Calculated properties

HSE06+D3(BJ) run on C1 S2 [#15] finished: calculated Eg (direct) = 3.747 eV
DFT-LDA run on As3 Ga2 In4 P3 [#156] finished: E_form = -0.2 eV per atom
MS-PBEl run on Hf3 In1 [#223] finished: E_form = -0.2 eV per atom
DFT-LDA run on Ga1 Li3 [#225] (remark: without LO-TO splitting) finished: highest optical phonon frequency at Γ = 404 1/cm
DFT (PBEsol) run on As1 Ga1 In3 P1 Sb2 [#8], (001) in-plane biaxial strain of -1.5%, no out-of-plane cell relaxation finished: strain energy = 5.178 meV per atom, average in-plane stress (tensile positive) = -1.970 GPa
MACE-MPA-0 (machine-learned potential) run on cubic Ba2BiTaO6 [Fm-3m] (remark: without LO-TO splitting) finished: highest optical phonon frequency at Γ = 759 1/cm
HSE06 hybrid DFT run on Au1 Fe2 Zn1 [#123] finished: total magnetic moment per atom = 1.5 Bohr magnetons per atom
DFT (PBEsol) run on CsLaSe2 [R-3m] finished: directionally averaged hole effective mass (harmonic mean) = 0.606 m_e, Voigt–Reuss–Hill shear modulus = 18.94 GPa, Hill-averaged Young's modulus = 48.04 GPa, C11 = 62.11 GPa, C12 = 19.48 GPa
DFT-LDA run on CsRbK2OI2 [I4mm] finished: lowest q = 0 optical phonon frequency ν_opt (minus sign if imaginary) = 35.10 1/cm
DFT (PBEsol) run on CsAgH2I4 [I422], on the lattice of CsKH2I4 (remark: without LO-TO splitting) finished: highest optical phonon frequency at Γ = 757 1/cm
optB88-vdW run on hexagonal close-packed Ir, (112̄0)-plane biaxial strain: +2.4% finished: density of states N(E) averaged over approximately EF ± 0.2 eV = 1.335 states/eV per atom, mean magnitude of the group velocity on the Fermi surface = 4.920 10⁵ m/s, strain energy = 31.00 meV per atom, average in-plane stress (tensile positive) = 13.27 GPa
r2SCAN meta-GGA run on Cu2 Na4 P1 Sb1 [#38] finished: volume per atom = 22 Å3/atom
r2SCAN+rVV10 run on Ir2 La2 Zn1 [#71] finished: E_form = -0.7 eV per atom
DFT (PBEsol) run on B4 In1 N1 P4 [#160], lattice fixed to that of InB₄NAs₄ (remark: without LO-TO splitting) finished: highest optical phonon frequency at Γ = 875 1/cm
HSE06 hybrid DFT run on ordered CaI₀.₅Cl₁.₅ [#8] finished: calculated Eg (direct) = 5.346 eV
rVV10 run on Ge2As2Te5 [P-3m1], -2.4% biaxial strain in the (10-10) plane, other dimensions held (remark: without LO-TO splitting) finished: highest optical phonon frequency at Γ = 183 1/cm